First-principles data

Co substituting for Tl (site 1 of 2) in RbScTl2Cl6 in R3 (1 in 6) was studied in BEEF-vdW (remark: doubtful: it includes the strain energy of another functional's geometry), where its energy of substitution equals 3.0 eV.

Within r2SCAN, Ge-site Al (next to 4 Ge and 4 Zr) in ZrAuGe2 in P4/nmm (1 out of 16) is found to have an energy of substitution of -0.1 eV.

Within r2SCAN, Sn-site W in Cu3Au-type Pt3Sn (1 out of 8) (remark: doubtful) is found to have an energy of substitution of 1.1 eV.

Te-site Se in TiSnTe4 in I-4 (1 out of 32) was studied in SevenNet-0 (machine-learned potential), where its energy of substitution equals -0.6 eV.

Within r2SCAN+SOC, Sr-site Ca in ordered Ba0.5Sr0.5AgTeF in P4mm (1 out of 4) (remark: doubtful: it includes the strain energy of another functional's geometry) is found to have an energy of substitution of 0.5 eV.

Cd-site Nb in CdAs2 in I4_122 (1 out of 8) was studied in AM05 (remark: doubtful: it includes the strain energy of another functional's geometry), where its energy of substitution equals 1.9 eV.

Sb-site As in Lu3Au3Sb4 in I-43d (1 out of 16) was studied in MACE-MPA-0 (machine-learned potential), where its energy of substitution equals 0.1 eV.

Within PBEsol, Br-site S in K2RuBr6 in Fm-3m (1 out of 24) (remark: doubtful) is found to have an energy of substitution of 1.0 eV.

Ti-site Hf (site 1 of 7) in Ti13Nb3 in Amm2 (1 out of 26) was studied in PET-OMAD-S (machine-learned potential) (remark: doubtful: it relaxed to a cell whose proportions differ from the given one's by over 8%), where its energy of substitution equals 0.2 eV.

Within PBEsol, S-site Br in SnSSe in F-43m (1 out of 16) (remark: doubtful) is found to have an energy of substitution of -0.7 eV.

Ga substituting for Ir in Mo3Ir in Pm-3n (1 in 8) was studied in PBEsol, where its energy of substitution equals -0.4 eV.

Rb-site K in RbBeCl3 in C2/m (1 out of 6) was studied in HSE06, where its energy of substitution equals 0.1 eV.

Y-site Lu in MgYAg6 in C2/m (1 out of 4) was studied in rev-vdW-DF2 (remark: doubtful: it includes the strain energy of another functional's geometry), where its energy of substitution equals 0.1 eV.

Within HSE06, Al-site Cd (site 2 of 2) in ordered In0.25Ga0.25Al0.5P in I-4 (1 out of 10) (remark: doubtful: it includes the strain energy of another functional's geometry) is found to have an energy of substitution of 2.4 eV.

Within LDA, Bi substituting for Si in ZrSiO4 in I41/amd (1 in 8) (remark: doubtful: it includes the strain energy of another functional's geometry) is found to have an energy of substitution of 9.3 eV.

Within LDA, Rh-site Fe in RhAl3 in P4_2/mnm (1 out of 8) (remark: doubtful: it includes the strain energy of another functional's geometry) is found to have an energy of substitution of 0.9 eV.

Within OFR2, Sn substituting for Ge (8-fold site) in Pd25Ge9 in P-3 (1 in 9) (remark: doubtful: it includes the strain energy of another functional's geometry) is found to have an energy of substitution of 0.2 eV.

Within HSE06, Cr substituting for W in W2C in Pbcn (1 in 16) is found to have an energy of substitution of 1.2 eV.

Zr-site Ti (13-fold site) in Zr6Sn2O in P4/mnc (1 out of 24) was studied in r2SCAN, where its energy of substitution equals 0.4 eV.

Within PBEsol, B-site Hg (site 1 of 2) in ordered In0.5Al1.5BAs3 in P1 (1 out of 4) (remark: doubtful: a reported test of magnetic order or of stability may not show what is said of it) is found to have an energy of substitution of -0.9 eV.

O-site H in MgAl2O4 in I4_1/amd (1 out of 16) was studied in HSE06 (remark: doubtful: it includes the strain energy of another functional's geometry), where its energy of substitution equals 8.0 eV.

Within HSE06, Si-site As in Ti5Ge2Si in Fmmm (1 out of 4) is found to have an energy of substitution of -1.0 eV.

Within PET-OMat-S (machine-learned potential), Se substituting for Sb (next to 1 Ga and 3 In) in InGa2AsSb2 in P3m1 (1 in 8) is found to have an energy of substitution of -0.9 eV.

Within PET-MAD-S 1.6+D3(BJ) (machine-learned potential), Se-site W (site 1 of 3) in HfSe3 in P2_1/m (1 out of 24) is found to have an energy of substitution of 1.8 eV.